Calculated properties

PET-OMAD-S (machine-learned potential) gives ZnCd4S4Se (space group P1) (-1% uniaxial strain along [010]) a V/N of 24 A^3/atom. EAM (force field) predicts that ZrPdAl (space group Imma) has a K_0 of 140 GPa. r²SCAN predicts that Co₂ScC (space group P6₂22) (under uniaxial strain of -1.2% in the [11̄00] direction) has a V/N of 11 A^3/atom. HISS gives AlMn₂B₂ MAB phase (space group Cmmm) (under uniaxial strain of -1% in the [001] direction) (remark: doubtful: the run may have ended in a false, metastable or unconverged electronic or spin state) a magnetization M of 0.3 Bohr magnetons per atom.